First-principles data

## GaAs(110) with one OH on each top Ga and one H on each top As, with adsorbed PH3, molecularly adsorbed at 0.74 per nm²
r2SCAN+rVV10 results
remark: the surface is metastable, as it has a lower form
smallest interatomic distance between non-bonded adsorbate P and surface H atoms: 2.49 Å
maximum adsorption-induced P–H bond length change: -0.007 Å